First-principles data

PET-OMat-S (machine-learned potential) gives rhombohedral CaPd₄In₂Sn [R3̄m] a lowest ω_opt(Γ) (< 0 if imaginary) of 26.17 cm-1.